Y4Co4Ga (space group C2/m, #12), neutral Co vacancy defect (VCo) (10-fold site), 27-atom cell, from the pure elements; SevenNet-l3i5 (machine-learned potential); formation energy: 0.71 eV
Rb2TiBr4I2 (space group C2/m), (010) surface, 3.7 Å film; N12-SX; calculated band gap: 2.49 eV
Fe5PtPd4 (space group P4/mmm); DFT-PBEsol; density of states within about 0.2 eV of the Fermi level: 0.637 states/eV per atom; spin polarisation near the Fermi level: -52.74 %; shear modulus (Hill average): 95.91 GPa; Young's modulus (Hill average): 248.5 GPa; elastic constant C11: 374.4 GPa; elastic constant C12: 80.69 GPa
Ca2IrAgC (space group P4/mmm, #123); DFT-r2SCAN; lattice constant a: 5.138 Å; lattice constant c: 3.823 Å
ScRuPtSn(100) (space group I-4m2, #119), 10.7 Å film; DFT-r2SCAN; surface energy: 1.68 J/m2
Sn2PtS6 (space group C2/m, #12); rev-vdW-DF2; volume: 21.5 Å³/atom
Mg3Zn4S5Se2 (space group R3m, #160), substitutional Sb impurity at the Se site (SbSe) (next to 4 Mg), 1 in 6; SOGGA (remark: doubtful: the moment doesn't fit the electron count, so bands are partly filled on this k-mesh); net spin moment of the cell: 0.752 μB; largest spin moment on one atom: 0.198 μB
SrMgZn2F8(010) (space group Cmmm, #65), 3.5 Å film; HSEsol; ionization energy: 8.29 eV